Calculated properties

r2SCAN+rVV10 gives Ca- and Nb-codoped o-Hf₀.₅Zr₀.₅O₂ (Pca2₁), Ca at 6.25% and Nb at 12.5% of the cation sublattice (stress-free, one quasi-random Hf13Zr13Nb4Ca2O64 cell, uniform polarization reversal through the tetragonal structure) (remark: the tetragonal structure is no minimum here, so the path may pass by others) a V/N_cation at the transition state of 33.64 Å^3 and a calculated electronic band gap (at the transition state) of 3.48 eV. r2SCAN+rVV10 predicts that planar-constrained hexagonal h-Al₀.₆₇Sc₀.₃₃N with 16.7% of the cations replaced by Ga (stress-free, one quasi-random Al24Sc16Ga8N48 cell) has a cell volume divided by the number of cation sites of 22.19 Å^3 and a ratio of lattice constants c/a of 1.265. r2SCAN+rVV10 gives polar o-ZrO₂ with 6.25% of the cations replaced by Sc and 1.56% of the O sites left vacant as compensation (clamped to the polar phase's (001) plane at -3% biaxial strain, in its own lowest orientation, one quasi-random Zr30Sc2O63 cell) a cell volume divided by the number of cation sites of 33.33 Å^3 and an average in-plane normal stress, (σ_1 + σ_2)/2, tension positive of -5.4 GPa. r2SCAN+rVV10 predicts that gadolinium-doped ZrO₂, antipolar orthorhombic phase (Pbca), 6.25% of cation sites doped, 1.56% of oxygen sites vacant as compensation (stress-free, one quasi-random Zr30Gd2O63 cell) has a cell volume divided by the number of cation sites of 34.10 Å^3. r2SCAN+rVV10 predicts that polar o-ZrO₂ with 3.12% of the cations replaced by Be and 1.56% of the O sites left vacant as compensation ((001) film at +2% biaxial strain, one quasi-random Zr31BeO63 cell) has a cell volume divided by the number of cation sites of 34.92 Å^3, a mean polar displacement of the anions from their fluorite sites of 0.235 angstrom and an average in-plane normal stress, (σ_1 + σ_2)/2, tension positive of 7.4 GPa. r2SCAN+rVV10 gives monoclinic (P21/c) Hf0.5Zr0.5O2 with Ba on 3.12% of the cation sites and compensating vacancies on 1.56% of the O sites (clamped to the polar phase's (001) plane at +3% biaxial strain, in its own lowest orientation, one quasi-random Zr16Hf15BaO63 cell) a cell volume divided by the number of cation sites of 35.52 Å^3 and an average in-plane normal stress, (σ_1 + σ_2)/2, tension positive of 3.2 GPa. r2SCAN+rVV10 predicts that polar orthorhombic (Pca21) ZrO2 with Y on 6.25% of the cation sites and compensating vacancies on 1.56% of the O sites ((111) film at -3% biaxial strain, one quasi-random Zr30Y2O63 cell, uniform polarization reversal with oxygen crossing the cation planes, through Pbcm) has a V/N_cation at the transition state of 32.48 Å^3 and a calculated electronic band gap (at the transition state) of 3.43 eV. r2SCAN+rVV10 predicts that titanium-doped Hf₀.₅Zr₀.₅O₂ in the polar Pca2_1 phase, Ti on 6.25% of cation sites ((001) film at -1% biaxial strain, one quasi-random Hf15Zr15Ti2O64 cell, uniform polarization reversal with the polar and spacer layers swapping roles) has a V/N_cation at the transition state of 32.80 Å^3 and a calculated electronic band gap (at the transition state) of 3.54 eV. r2SCAN+rVV10 predicts that AlN with the flat-layer hexagonal structure, held unbuckled (clamped to the wurtzite phase's (0001) plane at -1% biaxial strain) has a cell volume divided by the number of cation sites of 18.16 Å^3, a ratio of lattice constants c/a of 1.446 and an average in-plane normal stress, (σ_1 + σ_2)/2, tension positive of -43.9 GPa. r2SCAN+rVV10 gives Hf₀.₅Zr₀.₅O₂ in the tetragonal P42/nmc phase with 12.5% lanthanum and 12.5% niobium substitution on the cation sublattice (stress-free, one quasi-random Hf12Zr12La4Nb4O64 cell) a cell volume divided by the number of cation sites of 34.72 Å^3. r2SCAN+rVV10 gives layered hexagonal (held flat) AlN with Sc on 41.7% of the cation sites, with the dopants filling adjacent basal planes in turn (stress-free, Al28Sc20N48 cell) a cell volume divided by the number of cation sites of 22.54 Å^3 and a ratio of lattice constants c/a of 1.209. r2SCAN+rVV10 predicts that polar o-Hf₀.₅Zr₀.₅O₂ with 3.12% of the cations replaced by Ba and 1.56% of the O sites left vacant as compensation (stress-free, one quasi-random Zr16Hf15BaO63 cell, uniform polarization reversal with oxygen crossing the cation planes, through Pbcm) has a V/N_cation at the transition state of 33.10 Å^3 and a calculated electronic band gap (at the transition state) of 4.08 eV. r2SCAN+rVV10 predicts that calcium-doped tetragonal HfO₂ (space group P42/nmc) with Ca on 3.12% of its cation sites and compensating vacancies on 1.56% of its O sites (clamped to the polar phase's (111) plane at -2% biaxial strain, in its own lowest orientation, one quasi-random Hf31CaO63 cell) (remark: the tetragonal cell is distorted, and is tetragonal only on average) has a cell volume divided by the number of cation sites of 33.84 Å^3 and an average in-plane normal stress, (σ_1 + σ_2)/2, tension positive of 1.5 GPa. r2SCAN+rVV10 gives polar o-ZrO₂ with 6.25% of the cations replaced by Er and 1.56% of the O sites left vacant as compensation (stress-free, one quasi-random Zr30Er2O63 cell, uniform polarization reversal through the tetragonal structure) (remark: 4f levels left out) a V/N_cation at the transition state of 34.20 Å^3 and a calculated electronic band gap (at the transition state) of 4.08 eV. r2SCAN+rVV10 predicts that zinc-blende-type Al₀.₆₇Sc₀.₃₃N alloyed with B at a cation fraction of 16.7% (stress-free, one quasi-random Al24Sc16B8N48 cell) has a cell volume divided by the number of cation sites of 22.13 Å^3. r2SCAN+rVV10 predicts that yttrium-doped tetragonal HfO₂ (space group P42/nmc) with Y on 6.25% of its cation sites and compensating vacancies on 1.56% of its O sites (clamped to the polar phase's (001) plane at -1% biaxial strain, in its own lowest orientation, one quasi-random Hf30Y2O63 cell) has a cell volume divided by the number of cation sites of 32.92 Å^3 and an average in-plane normal stress, (σ_1 + σ_2)/2, tension positive of -2.8 GPa.